tetragonal V<sub>2</sub>O(PO<sub>4</sub>), (110) surface, outermost layer V<sub>2</sub>O<sub>4</sub>, subsurface OP / r2SCAN / electron work function: 3.79 eV
HfTa<sub>2</sub>Te<sub>6</sub> (space group C2/m) / r²SCAN+rVV10 / net magnetic moment μ: 0.07 μB per atom
β-Ca<sub>3</sub>N<sub>2</sub>, Y<sub>Ca</sub> / r²SCAN with HSE06 band edges (remark: further charges may be stable) / (0/+1) thermodynamic transition level above the valence band edge: 1.70 eV / (0/+1) thermodynamic transition level below the conduction band edge: 0.02 eV
ZrS (space group I41md), (001) surface, ending in S over Zr, from the bulk band edges / r2SCAN / valence band maximum below the vacuum level: 4.40 eV
YScO3 (space group R-3), (01-12) surface, ending in O over O and Y / r2SCAN / E<sub>SS</sub> − E<sub>V</sub> (filled surface states): 0.36 eV / energy of the lowest unoccupied surface state below the CBM: 0.54 eV / isotropic part of the surface stress tensor (positive for tension): 0.2 N/m
MnPt (space group P4/mmm), isolated Ti impurity / r2SCAN (remark: it replaces Mn) / ΔH<sub>soln</sub> (at solute saturation): 0.20 eV / solute misfit volume: 2.6 Å³ per solute atom / solute magnetic moment: 0.6 μ_B
monoclinic Ga<sub>2</sub>O<sub>3</sub>, Si<sub>Ga</sub>, 4i site at (0.09, 0, 0.29), under the growth conditions most favorable for the defect / r²SCAN with HSE06 band edges / energy of defect formation with the Fermi level at the gap centre: -1.16 eV
BaHfSi3O9 (space group No. 188), nitrogen dopant on an oxygen site, Wyckoff site 6k, x = 0.42, y = 0.28, z = 0.25, growth conditions minimizing the defect formation energy / r²SCAN with HSE06 band edges (remark: further charges may be stable) / energy of defect formation with the Fermi level at the gap centre: 1.54 eV